Calculated properties

We ran harmonic transition-state theory on rev-vdW-DF2 on the dissociation of adsorbed CHCHCHCHCH into adsorbed CHCHCCHCH and H on Ni(111) (remark: this method missed its lab check on barriers) and found that its log10 of the forward rate constant in s⁻¹ at 200 °C is 10.6, its log10 of the forward rate constant in s⁻¹ at 300 °C is 11.0, its log10 of the forward rate constant in s⁻¹ at 400 °C is 11.4 and its log10 of the site-normalized backward rate constant in s⁻¹ at unit coverages, 300 °C is 8.4.